Calculated properties

Q: What does r2SCAN+rVV10 give for PdBa₄ (space group P2/m, monoclinic)?
A: The γ (most stable face and termination) is 0.33 J/m² and the electron work function for the energetically most favorable surface orientation and termination is 2.43 eV.

Q: What does r2SCAN give for InCu₂Th₂ (space group P4/mbm, tetragonal)?
A: The γ (most stable face and termination) is 1.19 J/m².

Task: estimate the r2SCAN+rVV10 result for SnSr (space group Cmcm, orthorhombic).
Answer: γ (most stable face and termination) 0.49 J/m² and electron work function for the energetically most favorable surface orientation and termination 2.09 eV

Task: estimate the r2SCAN result for In₅Pd₂Sc₄ (space group P2/m, monoclinic).
Answer: γ (most stable face and termination) 0.91 J/m²

Q: What does r2SCAN+rVV10 give for SnY₅Se₄ (space group I4/m, tetragonal)?
A: The γ (most stable face and termination) is 0.71 J/m² and the electron work function for the energetically most favorable surface orientation and termination is 2.97 eV.

Q: What does r2SCAN give for Zr4Ga3Ge (space group Pmm2)?
A: The γ (most stable face and termination) is 1.54 J/m² and the electron work function for the energetically most favorable surface orientation and termination is 4.24 eV.

Task: estimate the r2SCAN+rVV10 result for TaTiTe₄ (space group P3̄m1, trigonal).
Answer: γ (most stable face and termination) 0.20 J/m² and electron work function for the energetically most favorable surface orientation and termination 4.95 eV

Q: What does r2SCAN give for InZr4N3 (space group P63/mmc)?
A: The γ (most stable face and termination) is 1.33 J/m² and the electron work function for the energetically most favorable surface orientation and termination is 3.97 eV.

Q: What does r2SCAN give for BiZnPd₆ (space group P4/mmm, tetragonal)?
A: The γ (most stable face and termination) is 0.89 J/m² and the electron work function for the energetically most favorable surface orientation and termination is 4.52 eV.

Q: What does r2SCAN give for AlPt₇Sr₂As₃ (space group I4̄m2, tetragonal)?
A: The γ (most stable face and termination) is 0.78 J/m² and the electron work function for the energetically most favorable surface orientation and termination is 1.83 eV.

Task: estimate the r2SCAN result for ScMg2Pt (space group Cmcm).
Answer: γ (most stable face and termination) 0.73 J/m² and electron work function for the energetically most favorable surface orientation and termination 3.28 eV

Q: What does r2SCAN+rVV10 give for lanthanum hexaboride (space group Pm3̄m, cubic)?
A: The γ (most stable face and termination) is 1.86 J/m² and the electron work function for the energetically most favorable surface orientation and termination is 3.89 eV.

Task: estimate the r2SCAN result for Sc₅SbTe₅ (space group C2/m, monoclinic).
Answer: γ (most stable face and termination) 0.36 J/m²

Q: What does r2SCAN give for WHfSi (space group Pnma, orthorhombic)?
A: The γ (most stable face and termination) is 2.43 J/m².

Task: estimate the r2SCAN result for GaPd₃Sc₂ (space group P3̄m1, trigonal).
Answer: γ (most stable face and termination) 1.23 J/m² and electron work function for the energetically most favorable surface orientation and termination 3.91 eV

Q: What does r2SCAN give for Al₂CoHf (space group Cmcm, orthorhombic)?
A: The γ (most stable face and termination) is 1.88 J/m².

Task: estimate the r2SCAN+rVV10 result for Rh₃SbTe (space group Pmc2₁, orthorhombic).
Answer: γ (most stable face and termination) 0.70 J/m² and electron work function for the energetically most favorable surface orientation and termination 4.59 eV

Q: What does r2SCAN give for Tc₃NaSb₂ (space group C2/m, monoclinic)?
A: The γ (most stable face and termination) is 0.28 J/m².

Task: estimate the r2SCAN result for RuSc₃C₄ (space group Immm, orthorhombic).
Answer: γ (most stable face and termination) 1.89 J/m² and electron work function for the energetically most favorable surface orientation and termination 2.16 eV

Q: What does r2SCAN give for RuScGe (space group P6̄2m, hexagonal)?
A: The γ (most stable face and termination) is 1.55 J/m².

Task: estimate the r2SCAN result for Mn3Co4Ga (space group R-3m).
Answer: γ (most stable face and termination) 1.68 J/m² and electron work function for the energetically most favorable surface orientation and termination 4.68 eV

Task: estimate the r2SCAN result for SrAu2 (space group Imma).
Answer: γ (most stable face and termination) 0.63 J/m²

Task: estimate the r2SCAN result for AlTi₂Ge₃ (space group Amm2, orthorhombic).
Answer: γ (most stable face and termination) 1.32 J/m²

Q: What does r2SCAN give for BiSnLa (space group P4/nmm, tetragonal)?
A: The γ (most stable face and termination) is 0.37 J/m² and the electron work function for the energetically most favorable surface orientation and termination is 4.93 eV.